{"formula": "clean, OH-free siloxane surface of α-quartz SiO2(0001)", "case": "reaction NH3 → NH2* + H* (dissociative adsorption), simulation cell of area 1.44 nm²", "xc": "HSE06-D3(BJ)//r2SCAN+rVV10 with a CCSD(T) cluster correction", "remark": "not checked against measurements", "reactant adsorption energy (negative if bound) [eV]": -0.14}